DFT results

ordered Cd$_{0.5}$Zn$_{0.5}$Se (space group P3m1, no. 156) by DFT (r2SCAN) -> lattice parameter a 4.155 Å, lattice constant c 27.56 Å, density ρ 5.411 g/cm³, mean nearest-neighbour distance 2.514 Å
B2 VRu (space group Pm-3m, no. 221), external pressure of 16 GPa by DFT-LDA -> DOS near E$_F$ (about ±0.2 eV) 1.514 states/eV per atom, average electron speed at the Fermi level 3.305 10⁵ m/s
Sn2PtSe6 (space group C2/m), +1% biaxial strain in the (001) plane by hybrid DFT (HSE06) -> calculated minimum direct energy gap 1.618 eV
Ga4 Pb1 Sr2 Zn3 (space group P-4m2, no. 115) by mBEEF (remark: doubtful: it includes the strain energy of another functional's geometry) -> enthalpy of formation -0.4 eV per atom